HSE06 hybrid DFT run on orthorhombic VSe [Cmcm], Fe substituting for vanadium, 1 in 16 finished: calculated widest gap near the Fermi level = 2.264 eV, calculated gap between filled and empty levels = 2.264 eV, net spin moment of the cell = 1 μB, largest spin moment on one atom = 3.585 μB
DFT (PBEsol) run on TiMo3 [Cmmm], (010) surface, 9.0 Å film finished: work function = 4.66 eV
r2SCAN+rVV10 run on GeSb2Te4 [R3m], Rh substituting for Ge, 1 in 7 finished: lattice constant a = 4.197 Å, lattice constant c = 42.61 Å, mean distance from the doped site to its 3 nearest neighbours = 2.709 Å, change in volume per atom = -1.992 %
MGGAC run on orthorhombic MgPd2 (001) surface [Pnma], 12.2 Å film finished: calculated band gap = 0.00 eV
PET-OMat-S (machine-learned potential) run on monoclinic RePtFe2 [C2/m] (remark: not the ground state) finished: shear modulus (Hill average) = 111.9 GPa, Young's modulus (Hill average) = 272.9 GPa, highest zone-centre vibration of the computed cell = 271.9 cm⁻¹, energy of mixing from ReFe and PtFe in the Pmma structure = 110.6 meV/atom, Poisson's ratio (Hill average) = 0.220, longitudinal speed of sound in a polycrystal = 4.416 km/s
r2SCAN meta-GGA run on Ag7In [Fm-3m], Zn substituting for In, 1 in 4 finished: density of states within about 0.4 eV of the Fermi level = 0.242 states/eV per atom
DFT-LDA run on Pd5Ni [C2/m] finished: magnetic moment = 0.40 μB per atom
DFT (PBEsol) run on chalcopyrite CuBSe2, Li substituting for B, 1 in 10 finished: calculated widest gap near the Fermi level = 1.524 eV, calculated gap between filled and empty levels = 0.000 eV